Calculated properties

rVV10 run on PtPbS₂Se [C2/m, #12] finished: mean distance d_avg of the 4 nearest atoms from the Pb site = 2.635 Å
HSE06 run on PbZn₃Se₂Te₂ [Cm, #8] finished: mean distance d_avg of the 4 nearest atoms from the Pb site = 2.945 Å
r²SCAN run on Pb2Nb2O7 [C2/m] finished: mean distance d_avg of the 4 nearest atoms from the Pb site = 2.403 Å
r²SCAN run on Cd₂Pb₂BiAs₃ [C2, #5] finished: mean distance d_avg of the 4 nearest atoms from the Pb site = 2.802 Å